DFT results

* amorphous SiO2 with 4.1 OH per nm², band of the symmetric C-H stretch of CH3 bonded to Si (2 modes per cell) at the reacting site after the step O-H* + SiMe3(OMe) → O-SiMe2(OMe)* + CH4, 1.5 nm² cell: GGA-PBEsol (remark: not checked against measurements; one small patch, and a learned potential made the glass; the product may have lower forms) absolute IR intensity A per cell (E-field perpendicular to the surface) 4.3 km/mol